{"compound": "Ir8Pt3Hg3CdGa3Al6 (001)", "space_group": "No. 25", "method": "DFT-r2SCAN", "surface energy per unit area [J/m2]": 0.37}
{"compound": "Be2GaPN4", "space_group": "Pc", "system": "(110) surface", "method": "DFT-r2SCAN", "remark": "may be polar", "surface energy per unit area [J/m2]": 1.76}
{"compound": "Au2InAl3", "space_group": "R-3m", "system": "(0001) surface", "method": "DFT-r2SCAN", "surface energy per unit area [J/m2]": 0.74}
{"compound": "Ba2MgCl6", "space_group": "P-3", "system": "(10-11) surface", "method": "r²SCAN+rVV10", "surface energy per unit area [J/m2]": 0.43}
{"compound": "BaSrLuH7 (barium strontium lutetium hydride)", "space_group": "No. 15", "system": "(10-1)-oriented surface", "method": "DFT-r2SCAN", "surface energy per unit area [J/m2]": 0.39}
{"compound": "CaPoO3 (201)", "space_group": "No. 33", "method": "DFT-r2SCAN", "surface energy per unit area [J/m2]": 0.84}
{"compound": "Ga13Al14Ge2As27 (01-18)", "space_group": "No. 146", "method": "DFT-r2SCAN", "surface energy per unit area [J/m2]": 0.95}
{"compound": "YbIr2Ge2", "space_group": "P4/nmm", "system": "(112) surface", "method": "DFT-r2SCAN", "surface energy per unit area [J/m2]": 1.37}
{"compound": "Rh4Ga2Al3", "space_group": "I4/mmm", "system": "(110) surface", "method": "DFT-r2SCAN", "surface energy per unit area [J/m2]": 1.43}
{"compound": "Co19Si8B4 (111)", "space_group": "No. 5", "method": "DFT-r2SCAN", "surface energy per unit area [J/m2]": 2.36}
{"compound": "rubidium stannate (311)", "space_group": "No. 63", "method": "DFT-r2SCAN", "surface energy per unit area [J/m2]": 0.49}
{"compound": "YDS (101)", "space_group": "No. 11", "method": "DFT-r2SCAN", "surface energy per unit area [J/m2]": 1.10}